Computed values

DFT-LDA predicts that polar orthorhombic (Pca21) ZrO2 with Al on 12.5% of the cation sites and Nb on 12.5% of the cation sites (zero pressure, single Zr24Al4Nb4O64 SQS realization, lowest switching path found with all atoms free to move independently, 32 f.u.) (remark: not checked against measurements) has a polarization switching barrier of 8.1 meV per formula unit.
r2SCAN+rVV10 predicts that wurtzite AlN with La on 16.7% of the cation sites, with the dopants filling adjacent basal planes in turn (stress-free, Al40La8N48 cell, lowest unconstrained path found for polarization reversal in 48 formula units) (remark: not checked against measurements; the path passes a structure below both polar states; the saddle is unconfirmed) has a polarization switching barrier of 29.3 meV per formula unit.
DFT-LDA gives polar orthorhombic (Pca21) ZrO2 with Ge on 6.25% of the cation sites (Zr30Ge2O64 SQS (one configuration), (111) film strained biaxially by +1%, collective polarization reversal, o-t-o path) (remark: not checked against measurements) a polarization switching barrier of 22.8 meV per formula unit, an E_reversed − E_initial (dopants fixed in place) of 15.0 meV per formula unit and a ½ΔP on switching, c-axis component of 45.4 μC/cm².
r2SCAN+rVV10 gives Ge-doped, O-deficient polar orthorhombic Pca2_1 Hf0.5Zr0.5O2 with Ge on 3.12% of cation sites and uncompensated vacancies on 3.12% of O sites (no applied stress, Zr16Hf15GeO62 quasirandom supercell (one configuration), homogeneous reversal via polar-spacer layer interchange) (remark: not checked against measurements; another path to the same state is lower) a polarization switching barrier of 107.5 meV per formula unit.
r2SCAN+rVV10 predicts that wurtzite Al0.83Sc0.17N doped with 50% Ga on the cation sites (stress-free, one Ga24Al16Sc8N48 SQS, homogeneous ferroelectric reversal along the path through the layered-hexagonal nonpolar reference) (remark: not checked against measurements) has a polarization switching barrier of 285.2 meV per formula unit and an E_reversed − E_initial (dopants fixed in place) of 1.4 meV per formula unit.
HSE06 on r2SCAN+rVV10 geometries predicts that wurtzite Al0.75Sc0.25N doped with 16.7% La on the cation sites ((0001) film, ε_xx = ε_yy = +2%, single SQS cell (Al28Sc12La8N48), lowest unconstrained switching pathway found, 48 f.u. switched) (remark: not checked against measurements) has a polarization switching barrier of 17.5 meV per formula unit.
DFT (PBEsol) gives polar orthorhombic (Pca21) HfO2 with Ca on 3.12% of the cation sites and compensating vacancies on 1.56% of the O sites (ε = +2% (biaxial), (001) film, Hf31CaO63 SQS supercell, uniform P reversal, oxygen moving across the cation planes via a Pbcm structure) (remark: not checked against measurements) a polarization switching barrier of 168.1 meV per formula unit, an E_reversed − E_initial (dopants fixed in place) of -0.1 meV per formula unit and a ½ΔP on switching, c-axis component of 68.7 μC/cm².
DFT (PBEsol) predicts that Sn-doped, O-deficient polar orthorhombic Pca2_1 HfO2 with Sn on 3.12% of cation sites and uncompensated vacancies on 1.56% of O sites (0 GPa, one Hf31SnO63 quasirandom supercell, spatially uniform +P to −P switching, cross-plane oxygen motion through Pbcm) (remark: not checked against measurements) has a polarization switching barrier of 158.3 meV per formula unit, an E_reversed − E_initial (dopants fixed in place) of -0.1 meV per formula unit and a ½ΔP on switching, c-axis component of 67.1 μC/cm².
r2SCAN+rVV10 gives polar orthorhombic (Pca21) HfO2 with Al on 6.25% of the cation sites and compensating vacancies on 1.56% of the O sites (Hf30Al2O63 SQS (one configuration), (001) film strained biaxially by -1%, collective polarization reversal, o-t-o path) (remark: not checked against measurements; the tetragonal structure is distorted) a polarization switching barrier of 69.2 meV per formula unit, an E_reversed − E_initial (dopants fixed in place) of 39.5 meV per formula unit and a ½ΔP on switching, c-axis component of 49.0 μC/cm².
HSE06 on r2SCAN+rVV10 geometries predicts that polar orthorhombic (Pca21) HfO2 with In on 12.5% of the cation sites and compensating vacancies on 3.12% of the O sites (unstressed, one Hf28In4O62 SQS, uniform polarization inversion, polar → tetragonal → reversed polar) (remark: not checked against measurements; the tetragonal structure is no minimum here, so the path may pass by others) has a polarization switching barrier of 62.7 meV per formula unit.
DFT (PBEsol) gives polar orthorhombic (Pca21) Hf0.5Zr0.5O2 with Ni on 6.25% of the cation sites and compensating vacancies on 3.12% of the O sites (no applied stress, Hf15Zr15Ni2O62 quasirandom supercell (one configuration), homogeneous reversal via polar-spacer layer interchange) (remark: not checked against measurements) a polarization switching barrier of 51.2 meV per formula unit, an E_reversed − E_initial (dopants fixed in place) of 36.4 meV per formula unit and a ½ΔP on switching, c-axis component of 45.0 μC/cm².
DFT (PBEsol) predicts that wurtzite AlN with Mg on 25% of the cation sites and Ta on 12.5% of the cation sites (stress-free, one quasi-random Al30Mg12Ta6N48 cell, lowest unconstrained path found for polarization reversal in 48 formula units) (remark: not checked against measurements) has a polarization switching barrier of 41.7 meV per formula unit.
DFT (PBEsol) gives polar orthorhombic (Pca21) HfO2 with Ti on 6.25% of the cation sites (0 GPa, one Hf30Ti2O64 quasirandom supercell, spatially uniform +P to −P switching, cross-plane oxygen motion through Pbcm) (remark: not checked against measurements) a polarization switching barrier of 153.3 meV per formula unit, an E_reversed − E_initial (dopants fixed in place) of 0.1 meV per formula unit and a ½ΔP on switching, c-axis component of 68.3 μC/cm².
HSE06 on r2SCAN+rVV10 geometries predicts that Ce-doped o-HfO2 (Pca2₁) at 12.5% of the cation sites, with the dopants layered in successive adjacent cation planes perpendicular to a (unstressed, Hf28Ce4O64 simulation cell, polarization switching of 32 f.u. along the lowest unconstrained path identified) (remark: not checked against measurements) has a polarization switching barrier of 66.3 meV per formula unit.
DFT-LDA predicts that polar orthorhombic (Pca21) ZrO2 with Ce on 6.25% of the cation sites (Zr30Ce2O64 SQS (one configuration), (001) film strained biaxially by -3%, collective polarization reversal, o-t-o path) (remark: not checked against measurements) has a polarization switching barrier of 24.2 meV per formula unit, an E_reversed − E_initial (dopants fixed in place) of 2.8 meV per formula unit and a ½ΔP on switching, c-axis component of 60.6 μC/cm².
HSE06 on r2SCAN+rVV10 geometries predicts that polar orthorhombic (Pca21) HfO2 with Ba on 3.12% of the cation sites and compensating vacancies on 1.56% of the O sites (Hf31BaO63 SQS (one configuration), (001) film strained biaxially by +2%, collective polarization reversal, o-t-o path) (remark: not checked against measurements; the tetragonal structure is no minimum here, so the path may pass by others) has a polarization switching barrier of 59.0 meV per formula unit.
r2SCAN meta-GGA predicts that wurtzite Al0.67Sc0.33N with Be on 12.5% of the cation sites and compensating vacancies on 4.17% of the N sites (stress-free, one quasi-random Al26Sc16Be6N46 cell, uniform polarization reversal through the layered hexagonal structure) (remark: not checked against measurements) has a polarization switching barrier of 124.8 meV per formula unit, an E_reversed − E_initial (dopants fixed in place) of 36.4 meV per formula unit and a ½ΔP on switching, c-axis component of 96.1 μC/cm².
r2SCAN+rVV10 gives polar orthorhombic (Pca21) Hf0.5Zr0.5O2 with Al on 6.25% of the cation sites and compensating vacancies on 1.56% of the O sites (ε = -2% (biaxial), (001) film, Hf15Zr15Al2O63 SQS supercell, uniform P reversal, oxygen moving across the cation planes via a Pbcm structure) (remark: not checked against measurements) a polarization switching barrier of 122.0 meV per formula unit, an E_reversed − E_initial (dopants fixed in place) of 14.5 meV per formula unit and a ½ΔP on switching, c-axis component of 70.8 μC/cm².
r2SCAN+rVV10 predicts that polar o-Hf0.5Zr0.5O2 co-doped with cation-site Gd (6.25%) and anion-site F (3.12%) (zero pressure, single Hf15Zr15Gd2O62F2 SQS realization, lowest switching path found with all atoms free to move independently, 32 f.u.) (remark: not checked against measurements) has a polarization switching barrier of 46.2 meV per formula unit.
DFT (PBEsol) gives wurtzite AlN doped with 8.33% B on the cation sites ((0001) film, ε_xx = ε_yy = +3%, single SQS cell (Al44B4N48), lowest unconstrained switching pathway found, 48 f.u. switched) (remark: not checked against measurements) a polarization switching barrier of 74.0 meV per formula unit.
r2SCAN+rVV10 gives polar orthorhombic (Pca21) Hf0.5Zr0.5O2 with Lu on 3.12% of the cation sites and Ta on 3.12% of the cation sites (unstressed, one Hf15Zr15LuTaO64 SQS, uniform polarization inversion, polar → tetragonal → reversed polar) (remark: not checked against measurements) a polarization switching barrier of 59.4 meV per formula unit, an E_reversed − E_initial (dopants fixed in place) of -0.6 meV per formula unit and a ½ΔP on switching, c-axis component of 53.7 μC/cm².
DFT (PBEsol) predicts that Zn and Si co-doped wurtzite AlN (16.7% and 16.7% of cation sites, respectively) (stress-free, one Al32Zn8Si8N48 SQS, homogeneous ferroelectric reversal along the path through the layered-hexagonal nonpolar reference) (remark: not checked against measurements) has a polarization switching barrier of 291.3 meV per formula unit, an E_reversed − E_initial (dopants fixed in place) of 0.2 meV per formula unit and a ½ΔP on switching, c-axis component of 137.4 μC/cm².
DFT (PBEsol) gives wurtzite Al0.75Sc0.25N with Ga on 8.33% of the cation sites ((0001) film at +1% biaxial strain, one quasi-random Al32Sc12Ga4N48 cell, lowest unconstrained path found for polarization reversal in 48 formula units) (remark: not checked against measurements) a polarization switching barrier of 67.5 meV per formula unit.
r2SCAN meta-GGA predicts that Li and In co-doped wurtzite ZnO (4.17% and 4.17% of cation sites, respectively) (stress-free, one Zn44Li2In2O48 SQS, homogeneous ferroelectric reversal along the path through the layered-hexagonal nonpolar reference) (remark: not checked against measurements) has a polarization switching barrier of 98.7 meV per formula unit, an E_reversed − E_initial (dopants fixed in place) of 0.6 meV per formula unit and a ½ΔP on switching, c-axis component of 83.5 μC/cm².